Zr6PdSn2 (P-62m) by DFT (r2SCAN) -> zirconium 4d occupation number per atom 3.0, occupied Zr 4d band centre relative to EF -1.47 eV, palladium 4d occupation number per atom 9.0, occupied Pd 4d band centre relative to EF -4.24 eV, tin 5s occupation number per atom 1.3, occupied Sn 5s band centre relative to EF -7.82 eV
Zn₂Au₄YCa (P4/mmm) by DFT (r2SCAN) -> average Bader volume of Ca 12.0 Å^3, average Bader volume of Y 13.8 Å^3, average Bader volume of Au 25.0 Å^3, average Bader volume of Zn 15.2 Å^3
Au₄CuCa₂Ge₃ (P-4m2) by DFT (r2SCAN) -> absorption cross section per particle volume (C_abs/V) for a small sphere immersed in water, 400 to 700 nm 20 μm²/μm³, absorption cross section per particle volume (C_abs/V) for a small sphere immersed in water, 700 to 1350 nm 7.2 μm²/μm³
Cs2TlMoF6 (Fm-3m) by r2SCAN+U -> me* 0.62 m0
Zn₂Pd₆P (P-62m) by DFT (r2SCAN) -> ε1 at 633 nm -4.4, imaginary part of the dielectric function at 633 nm 14
W₂ZrO₈ (C2/m) by r2SCAN+rVV10 -> incompressibility 34 GPa [measured: W2ZrO8 (cubic, P213): bulk modulus = 72.5 GPa]
Y2Pd3PtSi4 (P-4m2) by DFT (r2SCAN) -> N_4d(EF) of Y in states/(eV·Y atom) 0.64, N_4d(EF) of Pd in states/(eV·Pd atom) 0.22, N_5d(EF) of Pt in states/(eV·Pt atom) 0.49, N_3p(EF) of Si in states/(eV·Si atom) 0.34
CuMgCaGe₂ (I-4m2) by DFT (r2SCAN) -> Vzz at the Ge nucleus -6.99 ×10²¹ V/m², germanium electric field gradient (EFG) asymmetry parameter 0.58, magnitude of e²qQ/h at the Ge site 33.1 MHz, position of the highest-frequency peak in the germanium NQR spectrum 5.37 MHz
CsKAuH3 (P63/mmc) by DFT (r2SCAN) -> E(VB) − E(VB−1) 0.06 eV
perovskite ScHoO₃ by DFT (r2SCAN) -> 44 component of the elastic stiffness tensor in Voigt notation 83.0 GPa, 55 component of the elastic stiffness tensor in Voigt notation 88.7 GPa, 66 component of the elastic stiffness tensor in Voigt notation 108 GPa
Zn₅NiHf (P4/mmm) by DFT (r2SCAN) -> ħω_p (intraband, unscreened) 4.95 eV, lowest plasmon energy ħω_pl 13.88 eV, localized surface plasmon resonance quality factor −ε1/ε2 at 633 nm 0.18, solar absorptivity of the opaque material 40 %, light transmittance τv of a 10 nm layer 29 %, spectral extent of optical hyperbolicity 0.00 eV
Ga₃Au₄AgY₂ (P-4m2) by DFT (r2SCAN) -> average Bader volume of Y 16.7 Å^3, average Bader volume of Ag 19.6 Å^3, average Bader volume of Au 24.8 Å^3, average Bader volume of Ga 15.8 Å^3
ZnCa₂Ba₂ (I4/mmm) by DFT (r2SCAN) -> interband ε2 at 0.5 eV 43, interband ε2 at 0.75 eV 37, interband ε2 at 1 eV 31, interband ε2 at 1.25 eV 22, interband ε2 at 1.5 eV 13, interband ε2 at 2 eV 6.4
NiAs-type IrSb by hybrid DFT (HSE06) -> calculated fundamental gap including spin–orbit effects 0.00 eV
Ca4PbPo5 (I4/mmm) by hybrid DFT (HSE06) -> calculated energy band gap 1.30 eV
Np₂HgRb₃O₉ (P-3m1) by hybrid DFT (HSE06) -> calculated lowest direct bandgap 2.47 eV